DFT results

r²SCAN molecular dynamics run on GaN(0001), with three Cl for every four top Ga atoms, recoil ejection of Ga from the surface, kick along the outward normal to the Ga atom, which has 3 Ga-N and 2 Ga-Cl bonds to the surface and lies 2.12 Å below the highest atom, 1.05 nm² cell at 0 K (remark: not checked against measurements) finished: estimated residual outward kinetic energy of GaCl3 after escape, for a recoil energy of 7.356 eV = 0.39 eV, estimated residual outward kinetic energy of GaCl3 after escape, for a recoil energy of 7.761 eV = 0.66 eV, estimated residual outward kinetic energy of GaCl3 after escape, for a recoil energy of 9.471 eV = 2.09 eV, estimated residual outward kinetic energy of GaCl3 after escape, for a recoil energy of 14.39 eV = 5.17 eV